- alpha-Al2SrO4: r2SCAN meta-GGA total magnetic moment per atom 0.0 μB/atom
- Sn2Ni8CoS2 [#119]: r2SCAN meta-GGA (remark: the magnetic order is undecided) total magnetic moment per atom 0.0 μB/atom
- Zn5TeSe4 [#82]: r²SCAN+rVV10 total magnetic moment per atom 0.0 μB/atom
- HfTe4 [#11]: HSE06 hybrid DFT total magnetic moment per atom 0.0 μB/atom
- wurtz-stannite CdAg2GeS4: HSE06 hybrid DFT total magnetic moment per atom 0.0 μB/atom
- WSn7Zn8Cu8Ag8Se32 [#82]: r²SCAN+rVV10 (remark: the magnetic order is undecided) total magnetic moment per atom 0.0 μB/atom
- B8O [Cm]: r²SCAN+rVV10 total magnetic moment per atom 0.0 μB/atom
- BiNi2La2 [#65]: r2SCAN meta-GGA total magnetic moment per atom 0.0 μB/atom